HSE run on Ba2O3Pd (No. 71) finished: theoretical bandgap = 1.68 eV
r²SCAN run on CuMnS2Tl (No. 9) finished: magnetic moment = 0.00 Bohr magnetons per atom
LAK run on AlPSi (No. 62) finished: magnetic moment = 0.00 Bohr magnetons per atom
r²SCAN run on NiMnO2(OH)2 (Fdd2) finished: magnetic moment = 0.00 Bohr magnetons per atom
GGA-PBEsol run on MoSmTe5 (No. 2) finished: ΔE(f → empty bands) in the Hubbard-I limit = 6.8 eV
r2SCAN+U run on Br5K3V (No. 193) finished: enthalpy of formation = -1.67 eV per atom
PBE+U run on FFe2O4Si (No. 15) finished: ρ = 3.79 g/cm^3
HSE run on AlCs2F6Na (No. 225) finished: theoretical E_g^dir = 9.08 eV, ρ = 4.39 g/cm^3, energy relative to competing phases = 18 meV/atom
r2SCAN+rVV10 run on Br2S2V (No. 12) finished: mean atomic volume = 23.6 Å³/atom
r²SCAN run on BaFPZn (No. 129) finished: ρ = 5.15 g/cm^3, energy relative to competing phases = -14 meV/atom, atomization energy per atom = 4.05 eV per atom
r²SCAN run on Cr2ORbSe2 (No. 123) finished: magnetic moment = 0.00 Bohr magnetons per atom
r²SCAN run on B2Ga2Na2O7 (No. 149) finished: enthalpy of formation = -2.29 eV per atom
r²SCAN run on AlN finished: optical dielectric constant calculated with r2SCAN = 4.20; vs observed: electronic permittivity 4.6
optB86b-vdW run on MgPdS6Si2 (No. 12) finished: enthalpy of formation = -0.74 eV per atom
r²SCAN run on Fe3NiSi4 (R3) finished: B_0 = 226 GPa
GGA-PBE run on MnTi (No. 221) finished: magnetic moment = 0.35 Bohr magnetons per atom